DFT results

gas-phase reaction Si(OMe)3(OEt) → SiH(OMe)3 + MeCHO | ωB97M(2)//PBE0-D3(BJ) (remark: not checked against measurements) | reaction enthalpy change, ΔH_rxn (298 K) 181.4 kJ mol⁻¹
the gas-phase reaction ScCp3 + NH3 → ScCp2(NH2) + CpH | ωB97M(2)//PBE0-D3(BJ) (remark: not checked against measurements) | reaction enthalpy change, ΔH_rxn (298 K) 20.2 kJ mol⁻¹
gas-phase reaction NCCHO → NCCO + H | PBE0-D3(BJ) (remark: not checked against measurements) | molar enthalpy of reaction at 298 K 362.4 kJ mol⁻¹ | entropy change on reaction at a temperature of 298 K and a pressure of 1 bar 116 J/(mol K)
the gas-phase ligand exchange MoH2Cp2 + SiH3N(CH3)2 → MoH(N(CH3)2)Cp2 + SiH4 | PBE0-D3(BJ)//ωB97X-D3(BJ) (remark: not checked against measurements) | enthalpy change from reactants to products at 298 K 87.4 kJ mol⁻¹
gas-phase reaction SnH3(tBu) → SnH2 + isobutane | ωB97M(2)//PBE0-D3(BJ) (remark: not checked against measurements) | reaction enthalpy change, ΔH_rxn (298 K) 52.6 kJ mol⁻¹
the gas-phase oxidative addition CoCp(CO) + SiH4 → CoH(SiH3)Cp(CO) | ωB97M-V//ωB97X-D3(BJ) (remark: this method missed its lab check on transition metals' reaction enthalpies) | enthalpy change from reactants to products at 298 K -61.6 kJ mol⁻¹ | ΔG_rxn (100 °C, 1 bar) -1.3 kJ mol⁻¹ | ΔG_rxn (200 °C, 1 bar) 14.8 kJ mol⁻¹ | ΔG_rxn (300 °C, 1 bar) 30.7 kJ mol⁻¹ | ΔG_rxn (400 °C, 1 bar) 46.5 kJ mol⁻¹
gas-phase ligand exchange between TiCl4 and BH3 to form TiHCl3 and BH2Cl | r²SCAN-D4//ωB97X-D3(BJ) (remark: not checked against measurements) | enthalpy change from reactants to products at 298 K 83.5 kJ mol⁻¹
gas-phase reaction RuCp2 + HF → RuCpF + CpH | r²SCAN-D4//PBE0-D3(BJ) (remark: not checked against measurements) | reaction enthalpy change, ΔH_rxn (298 K) 238.7 kJ mol⁻¹
reaction of SiH3Cl with SiH4 to form Si2H6 and HCl in the gas phase | PBE0-D3(BJ)//ωB97X-D3(BJ) (remark: not checked against measurements) | enthalpy change from reactants to products at 298 K 77.9 kJ mol⁻¹
the gas-phase reaction MoO2Br2 + SiH4 → MoO2HBr + SiH3Br | ωB97M(2)//PBE0-D3(BJ) (remark: not checked against measurements) | reaction enthalpy change, ΔH_rxn (298 K) 62.3 kJ mol⁻¹
gas-phase reaction HF + Si(NH2)4 → NH3 + SiF(NH2)3, second reactant: a molecular model of an amino group; surface modeled: silicon nitride | r²SCAN-D4//ωB97X-D3(BJ) (remark: not checked against measurements) | enthalpy change from reactants to products at 298 K -97.3 kJ mol⁻¹
gas-phase oxidative addition IrCp(CO) + CH3OH → IrH(CH3O)Cp(CO) | CCSD(T)//ωB97X-D3(BJ) (remark: the same calculation in ωB97M-V missed its lab check on transition metals' reaction enthalpies; strong spin-orbit coupling is left out) | enthalpy change from reactants to products at 298 K -148.7 kJ mol⁻¹
the gas-phase reaction Ti(C5Me5)(OMe)3 + HF → Ti(C5Me5)F(OMe)2 + MeOH | r²SCAN-D4//PBE0-D3(BJ) (remark: not checked against measurements) | reaction enthalpy change, ΔH_rxn (298 K) -49.7 kJ mol⁻¹
gas-phase reaction Ge(dmap)2 + H2O → Ge(OH)(dmap) + Hdmap, dmap: 1-dimethylamino-2-propoxo | ωB97M(2)//PBE0-D3(BJ) (remark: not checked against measurements) | reaction enthalpy change, ΔH_rxn (298 K) 26.5 kJ mol⁻¹
gas-phase reaction W(NEt2)6 → WH(NEt2)5 + EtN=CHMe | ωB97M(2)//PBE0-D3(BJ) (remark: not checked against measurements) | reaction enthalpy change, ΔH_rxn (298 K) 102.5 kJ mol⁻¹
the gas-phase reaction Ga(NEt2)3 + H2S → Ga(NEt2)2(SH) + HNEt2 | ωB97M(2)//PBE0-D3(BJ) (remark: not checked against measurements) | reaction enthalpy change, ΔH_rxn (298 K) -61.8 kJ mol⁻¹
gas-phase reaction Zn(iBu)2 → ZnH(iBu) + Me2C=CH2 | ωB97M-V//PBE0-D3(BJ) (remark: not checked against measurements) | reaction enthalpy change, ΔH_rxn (298 K) 89.0 kJ mol⁻¹ | ΔG (298 K, 1 bar) 37 kJ mol⁻¹ | ΔG (500 K, 1 bar) -2 kJ mol⁻¹ | ΔG (700 K, 1 bar) -40 kJ mol⁻¹
gas-phase reaction SiH3CH2CHCH2 → CH2CCH2 + SiH4 | r²SCAN-D4//PBE0-D3(BJ) (remark: not checked against measurements) | molar enthalpy of reaction at 298 K 152.5 kJ mol⁻¹
the gas-phase abstraction Ir(MeCp)(chd) + NH2 → Ir(cyclo[C(CH2)CHCHCHCH])(chd) + NH3, chd: 1,3-cyclohexadiene | ωB97M-V//ωB97X-D3(BJ) (remark: this method missed its lab check on transition metals' reaction enthalpies) | enthalpy change from reactants to products at 298 K -57.9 kJ mol⁻¹ | ΔG_rxn (100 °C, 1 bar) -57.5 kJ mol⁻¹ | ΔG_rxn (200 °C, 1 bar) -57.5 kJ mol⁻¹ | ΔG_rxn (300 °C, 1 bar) -57.6 kJ mol⁻¹ | ΔG_rxn (400 °C, 1 bar) -57.7 kJ mol⁻¹
gas-phase reaction AsH2(SiH3) → AsH + SiH4 | ωB97M-V//PBE0-D3(BJ) in PySCF (remark: not checked against measurements) | reaction enthalpy change, ΔH_rxn (298 K) 182.1 kJ mol⁻¹
gas-phase reaction SiBrI3 → SiBrI2 + I | r²SCAN+rVV10//PBE0-D3(BJ) | molar enthalpy of reaction at 298 K 260.3 kJ mol⁻¹
formation of OsO2(SiH3O)2 from OsO4 and Si2H6 via gas-phase addition | ωB97M-V//ωB97X-D3(BJ) (remark: not checked against measurements) | enthalpy change from reactants to products at 298 K -319.3 kJ mol⁻¹ | ΔG_rxn (100 °C, 1 bar) -268.7 kJ mol⁻¹ | ΔG_rxn (200 °C, 1 bar) -253.9 kJ mol⁻¹ | ΔG_rxn (300 °C, 1 bar) -239.1 kJ mol⁻¹ | ΔG_rxn (400 °C, 1 bar) -224.3 kJ mol⁻¹
gas-phase reaction InF3 + CH3OH → In(CH3O)F2 + HF | CCSD(T)//ωB97X-D3(BJ) | enthalpy change from reactants to products at 298 K 16.6 kJ mol⁻¹
the gas-phase reaction V(OtBu)4 + NH3 → V(NH2)(OtBu)3 + tBuOH | ωB97M-V//PBE0-D3(BJ) (remark: not checked against measurements) | reaction enthalpy change, ΔH_rxn (298 K) 61.8 kJ mol⁻¹ | ΔG (298 K, 1 bar) 47 kJ mol⁻¹ | ΔG (500 K, 1 bar) 34 kJ mol⁻¹ | ΔG (700 K, 1 bar) 20 kJ mol⁻¹
the gas-phase reaction Al(EtCp)(CH3)2 → Al(CH3)2 + EtCp | RPBE//PBE0-D3(BJ) (remark: not checked against measurements) | molar enthalpy of reaction at 298 K 255.5 kJ mol⁻¹
the gas-phase addition MoOF4 + H2 → MoH(OH)F4 | CCSD(T)//ωB97X-D3(BJ) (remark: not checked against measurements) | enthalpy change from reactants to products at 298 K 136.8 kJ mol⁻¹
gas-phase reaction Cu(OEt) → CuH + MeCHO | CCSD(T)//PBE0-D3(BJ) (remark: not checked against measurements) | reaction enthalpy change, ΔH_rxn (298 K) 56.7 kJ mol⁻¹
formation of Mo(OH)ClF4 from MoOF4 and HCl via gas-phase addition | r²SCAN-D4//ωB97X-D3(BJ) (remark: not checked against measurements) | enthalpy change from reactants to products at 298 K 34.8 kJ mol⁻¹
gas-phase reaction MoOF4 + B(OH)(OSiH3)2 → Mo(OB(OSiH3)2)(OH)F4, second reactant: a molecular model of boron's hydroxyl; surface modeled: silica | ωB97M-V//ωB97X-D3(BJ) (remark: not checked against measurements) | enthalpy change from reactants to products at 298 K 39.1 kJ mol⁻¹ | ΔG_rxn (100 °C, 1 bar) 106.2 kJ mol⁻¹ | ΔG_rxn (200 °C, 1 bar) 125.0 kJ mol⁻¹ | ΔG_rxn (300 °C, 1 bar) 143.7 kJ mol⁻¹ | ΔG_rxn (400 °C, 1 bar) 162.3 kJ mol⁻¹
gas-phase reaction SnMe3(NEt2) → SnHMe3 + EtN=CHMe | ωB97M-V//PBE0-D3(BJ) (remark: not checked against measurements) | reaction enthalpy change, ΔH_rxn (298 K) 72.2 kJ mol⁻¹ | ΔG (298 K, 1 bar) 20 kJ mol⁻¹ | ΔG (500 K, 1 bar) -18 kJ mol⁻¹ | ΔG (700 K, 1 bar) -56 kJ mol⁻¹
gas-phase reaction BBr3 + NH3 → BBr2(NH2) + HBr | r²SCAN-D4//PBE0-D3(BJ) (remark: not checked against measurements) | reaction enthalpy change, ΔH_rxn (298 K) -63.7 kJ mol⁻¹
gas-phase reaction Al(iPr-amd)Cl2 → Al(CH3CH(CH3)NC(CH3)NCHCH3)Cl2 + CH3, iPr-amd: N,N'-diisopropylacetamidinate | ωB97M-V//PBE0-D3(BJ) in PySCF (remark: not checked against measurements) | molar enthalpy of reaction at 298 K 331.3 kJ mol⁻¹